Simulation summary

Within DD-r²SCAN + one-dimensional multiphonon theory with HSE06 coupling, a Ru atom occupying a Ti lattice site in rutile (titanium dioxide) (net spin 1 μB at charge +3 and 2 μB at charge +2) (remark: depends on the cell's size; the host also self-traps holes; from an extrapolated curve; such values missed their lab check badly, and real capture can be far faster) is found to have a direct multiphonon capture cross-section at 300 K (hole capture at charge +2) of 1.8e-16 cm².

A pair made of Sn on a lattice site and a C interstitial defect in silicon (net spin 1 μB at charge +1 and 0 μB at charge 0) was studied in HSE06 + one-dimensional multiphonon theory (remark: from an extrapolated curve; other routes probably dominate; such values missed their lab check badly, and real capture can be far faster), where its direct multiphonon capture cross-section at 300 K (electron capture at charge +1) equals 1.5e-24 cm², its direct multiphonon capture cross-section at 450 K (electron capture at charge +1) equals 7.2e-23 cm² and its direct multiphonon capture coefficient at 300 K (electron capture at charge +1) equals 3.1e-17 cm³/s.

Within HISS + one-dimensional multiphonon theory with HSE06 coupling, a pair made of a B atom occupying a C lattice site and a Mg atom occupying a Si lattice site in 4H-silicon carbide (on the hexagonal site of Si and the quasi-cubic site of C, net spin 2 μB at charge +1 and 1 μB at charge 0, in a metastable form at charge +1) (remark: one charge is never the lowest (negative U); from an extrapolated curve; such values missed their lab check badly, and real capture can be far faster) is found to have a direct multiphonon capture cross-section at 300 K (hole capture at charge 0) of 6.3e-15 cm².

An Os atom occupying a Zn lattice site in zinc oxide (net spin 1 μB at charge +3 and 0 μB at charge +2) was studied in r²SCAN + one-dimensional multiphonon theory with HSE06 coupling (remark: the carrier changes its orbital on the way; other routes probably dominate; the repulsion is overstated; such values missed their lab check badly, and real capture can be far faster), where its direct multiphonon capture cross-section at 300 K (hole capture at charge +2) equals 1.6e-23 cm².

A pair made of P on a lattice site and Sb on a lattice site in germanium (net spin 0 μB at charge +2 and 1 μB at charge +1) was studied in DD-r²SCAN + one-dimensional multiphonon theory with HSE06 coupling (remark: one charge is never the lowest (negative U); the pair isn't bound at some charges; from an extrapolated curve; near or past the s-wave limit, so it only shows fast capture; such values missed their lab check badly, and real capture can be far faster), where its direct multiphonon capture cross-section at 300 K (electron capture at charge +2) equals 4.8e-13 cm².

Ti on Si's site next to a vacancy of N in β-Si3N4 (space group P63/m) (on the N site with 3 Si neighbours at a mean 1.73 Å, net spin 0 μB at charge +3 and 1 μB at charge +2, in a metastable form at charge +2) was studied in r²SCAN + one-dimensional multiphonon theory with HSE06 coupling (remark: it has rearranged away from the named sites; one charge is never the lowest (negative U); the repulsion is overstated; such values missed their lab check badly, and real capture can be far faster), where its direct multiphonon capture cross-section at 300 K (hole capture at charge +2) equals 3.1e-23 cm².

Within HISS + one-dimensional multiphonon theory with HSE06 coupling, a N atom occupying an O lattice site in magnesium oxide (net spin 2 μB at charge +1 and 1 μB at charge 0) (remark: from an extrapolated curve; such values missed their lab check badly, and real capture can be far faster) is found to have a direct multiphonon capture cross-section at 300 K (hole capture at charge 0) of 7.9e-15 cm².

A H interstitial defect in 2H-tungsten diselenide (space group P6$_{3}$/mmc) (net spin 0 μB at charge +1 and 1 μB at charge 0) was studied in r²SCAN + one-dimensional multiphonon theory with HSE06 coupling (remark: from an extrapolated curve; near or past the s-wave limit, so it only shows fast capture; such values missed their lab check badly, and real capture can be far faster), where its direct multiphonon capture cross-section at 300 K (electron capture at charge +1) equals 3.1e-13 cm².